H-terminated Si(100)-(2×1), one H per dimer atom, etch step I(g) → I (on its neighbour Si), with the surface's Si-Si (the named bond) parted, and Si-H formed (the first reaction of I• near the Si-Si dimer bond of (*Si)2(*SiH)SiI), cell area 1.18 nm² by rev-vdW-DF2//r2SCAN+rVV10 (remark: r2SCAN+rVV10 missed its lab check on barriers; a barrierless path may exist; another bond may react more easily; semilocal DFT tends to lower or remove radicals' barriers; the etchant has already bound at the start; the saddle may be that of another motion) -> activation barrier (from the adsorbed state) 0.08 eV, overall barrier (largest rise from any state to a later one) 0.08 eV
bare α-quartz SiO2(0001), closed by siloxane bridges, reaction SiH2(NEt2)2 → SiH2(NEt2)* + NEt2* (dissociative adsorption), 1.44 nm² cell by r2SCAN+rVV10 (remark: this method missed its lab check on barriers; may be largely strain; the saddle may be that of another motion) -> activation barrier (from the adsorbed state) 3.70 eV, transition-state energy (relative to the separated reactants) 3.11 eV, overall barrier (largest rise from any state to a later one) 3.70 eV